{"formula": "WPtCu", "sg": "P4/nmm", "xc": "DFT-r2SCAN", "DOS within ~0.2 eV of EF [states/eV per atom]": 0.455, "ħω_p (directional average) [eV]": 5.186, "free-carrier plasma energy in the ab plane [eV]": 5.807, "Drude plasma energy ħω_p along the c axis [eV]": 3.640, "direction-averaged ρλ [10⁻¹⁶ Ω m²]": 12.21, "ρλ perpendicular to the c-axis [10⁻¹⁶ Ω m²]": 9.641}
{"formula": "Zr3VC4", "sg": "Cmmm, orthorhombic", "case": "in the Zr3TaC4 lattice", "xc": "DFT-HSE06", "DOS within ~0.2 eV of EF [states/eV per atom]": 0.244}